First-principles data

Compound	Space group	Functional	Remark	ΔH<sub>f</sub> [eV per atom]
PbCd4S5	I4/mmm	vdW-DF	-	-0.69
K6H2ClF3	Cm	DFT-PBEsol	-	-1.74
HfMo2Se8	P-3m1	HSE06+D3(BJ)	doubtful: it includes the strain energy of another functional's geometry	-0.21
ZrTiNi<sub>2</sub>Si<sub>2</sub>	R3m, #160	RPA@r2SCAN	-	-0.73